{"formula": "MoO2Cl2/Mo(321)", "xc": "detailed balance with unit sticking on RPBE//rev-vdW-DF2", "remark": "the same calculation in rev-vdW-DF2 missed its lab check on binding energies; some starts fell apart, so it may be short-lived", "log10 of the rate constant for desorption in s⁻¹ at 200 °C": -25.2, "log10 of the rate constant for desorption in s⁻¹ at 300 °C": -17.6, "log10 of the rate constant for desorption in s⁻¹ at 400 °C": -12.4}
{"formula": "SiH4 adsorbed on Si-terminated MnP-type RhSi(011) (axes b < a < c)", "xc": "detailed balance with unit sticking on r²SCAN+rVV10//rev-vdW-DF2", "remark": "the same calculation in rev-vdW-DF2 missed its lab check on binding energies", "log10 of the rate constant for desorption in s⁻¹ at 200 °C": 10.1, "log10 of the rate constant for desorption in s⁻¹ at 300 °C": 10.9, "log10 of the rate constant for desorption in s⁻¹ at 400 °C": 11.5}
{"formula": "NbBr5 adsorbed on Si-terminated NbSi2(10-12)", "xc": "detailed balance with unit sticking on optB88-vdW//rev-vdW-DF2", "remark": "the same calculation in rev-vdW-DF2 missed its lab check on binding energies; some starts fell apart, so it may be short-lived", "log10 of the rate constant for desorption in s⁻¹ at 200 °C": -10.2, "log10 of the rate constant for desorption in s⁻¹ at 300 °C": -5.3, "log10 of the rate constant for desorption in s⁻¹ at 400 °C": -1.9}
{"formula": "NiI2 adsorbed on Al/Ni-terminated NiAl(110)", "xc": "detailed balance with unit sticking on r²SCAN+rVV10//rev-vdW-DF2", "remark": "the same calculation in rev-vdW-DF2 missed its lab check on binding energies", "log10 of the rate constant for desorption in s⁻¹ at 200 °C": -18.1, "log10 of the rate constant for desorption in s⁻¹ at 300 °C": -11.9, "log10 of the rate constant for desorption in s⁻¹ at 400 °C": -7.6}
{"formula": "Al(C2H5)Br2/Al3Sc(111) with mixed Al/Sc termination", "xc": "detailed balance with unit sticking on optB88-vdW//rev-vdW-DF2", "remark": "the same calculation in rev-vdW-DF2 missed its lab check on binding energies; some starts fell apart, so it may be short-lived", "log10 of the rate constant for desorption in s⁻¹ at 200 °C": -4.3, "log10 of the rate constant for desorption in s⁻¹ at 300 °C": -0.5, "log10 of the rate constant for desorption in s⁻¹ at 400 °C": 2.0}
{"formula": "adsorbed SiO on Si-terminated C54-TiSi2(111)", "xc": "detailed balance with unit sticking on rev-vdW-DF2", "remark": "this method missed its lab check on binding energies", "log10 of the rate constant for desorption in s⁻¹ at 200 °C": -7.0, "log10 of the rate constant for desorption in s⁻¹ at 300 °C": -2.9, "log10 of the rate constant for desorption in s⁻¹ at 400 °C": 0.0}
{"formula": "CO2* on ScSi(010) (Sc/Si termination, cell with c < a < b)", "xc": "detailed balance with unit sticking on RPBE//rev-vdW-DF2", "remark": "the same calculation in rev-vdW-DF2 missed its lab check on binding energies; the program warned about an electronic state", "log10 of the rate constant for desorption in s⁻¹ at 200 °C": 1.8, "log10 of the rate constant for desorption in s⁻¹ at 300 °C": 4.4, "log10 of the rate constant for desorption in s⁻¹ at 400 °C": 6.1}
{"formula": "EtCpH adsorbed on Ir(111)", "case": "EtCpH: 1-ethylcyclopentadiene", "xc": "detailed balance with unit sticking on r²SCAN+rVV10//rev-vdW-DF2", "remark": "the same calculation in rev-vdW-DF2 missed its lab check on binding energies", "log10 of the rate constant for desorption in s⁻¹ at 200 °C": -12.1, "log10 of the rate constant for desorption in s⁻¹ at 300 °C": -6.6, "log10 of the rate constant for desorption in s⁻¹ at 400 °C": -2.8}
{"formula": "H2O adsorbed on Ru(0001)", "xc": "detailed balance with unit sticking on RPBE//rev-vdW-DF2", "remark": "the same calculation in rev-vdW-DF2 missed its lab check on binding energies", "log10 of the rate constant for desorption in s⁻¹ at 200 °C": 13.7, "log10 of the rate constant for desorption in s⁻¹ at 300 °C": 13.8, "log10 of the rate constant for desorption in s⁻¹ at 400 °C": 13.9}
{"formula": "RhCl(CO)2/Rh(111)", "xc": "detailed balance with unit sticking on r²SCAN+rVV10//rev-vdW-DF2", "remark": "the same calculation in rev-vdW-DF2 missed its lab check on binding energies; the slab's lower magnetic state isn't used", "log10 of the rate constant for desorption in s⁻¹ at 200 °C": -25.3, "log10 of the rate constant for desorption in s⁻¹ at 300 °C": -17.7, "log10 of the rate constant for desorption in s⁻¹ at 400 °C": -12.5}
{"formula": "NiO/Ni(111)", "xc": "detailed balance with unit sticking on optB88-vdW//rev-vdW-DF2", "remark": "the same calculation in rev-vdW-DF2 missed its lab check on binding energies", "log10 of the rate constant for desorption in s⁻¹ at 200 °C": -25.8, "log10 of the rate constant for desorption in s⁻¹ at 300 °C": -18.4, "log10 of the rate constant for desorption in s⁻¹ at 400 °C": -13.2}
{"formula": "SiCl4/CoSi2(110) with mixed Co/Si termination", "xc": "detailed balance with unit sticking on optB88-vdW//rev-vdW-DF2", "remark": "the same calculation in rev-vdW-DF2 missed its lab check on binding energies", "log10 of the rate constant for desorption in s⁻¹ at 200 °C": 10.6, "log10 of the rate constant for desorption in s⁻¹ at 300 °C": 11.4, "log10 of the rate constant for desorption in s⁻¹ at 400 °C": 11.9}
{"formula": "SiBr4 adsorbed on the (110) facet of Mo3Si with Si as the terminating layer", "xc": "detailed balance with unit sticking on rev-vdW-DF2", "remark": "this method missed its lab check on binding energies", "log10 of the rate constant for desorption in s⁻¹ at 200 °C": 10.2, "log10 of the rate constant for desorption in s⁻¹ at 300 °C": 11.2, "log10 of the rate constant for desorption in s⁻¹ at 400 °C": 11.9}
{"formula": "NiI2 on Ni-terminated δ-Ni2Si(100), indexed with b < a < c", "xc": "detailed balance with unit sticking on RPBE//rev-vdW-DF2", "remark": "the same calculation in rev-vdW-DF2 missed its lab check on binding energies; some starts fell apart, so it may be short-lived", "log10 of the rate constant for desorption in s⁻¹ at 200 °C": -17.4, "log10 of the rate constant for desorption in s⁻¹ at 300 °C": -11.3, "log10 of the rate constant for desorption in s⁻¹ at 400 °C": -7.1}
{"formula": "AlH2Cp adsorbed on Al-terminated RuAl(100)", "xc": "detailed balance with unit sticking on RPBE//rev-vdW-DF2", "remark": "the same calculation in rev-vdW-DF2 missed its lab check on binding energies", "log10 of the rate constant for desorption in s⁻¹ at 200 °C": 2.0, "log10 of the rate constant for desorption in s⁻¹ at 300 °C": 4.8, "log10 of the rate constant for desorption in s⁻¹ at 400 °C": 6.7}
{"formula": "CH2CHOH/Cu(111)", "xc": "detailed balance with unit sticking on optB88-vdW//rev-vdW-DF2", "remark": "the same calculation in rev-vdW-DF2 missed its lab check on binding energies", "log10 of the rate constant for desorption in s⁻¹ at 200 °C": 11.1, "log10 of the rate constant for desorption in s⁻¹ at 300 °C": 11.9, "log10 of the rate constant for desorption in s⁻¹ at 400 °C": 12.4}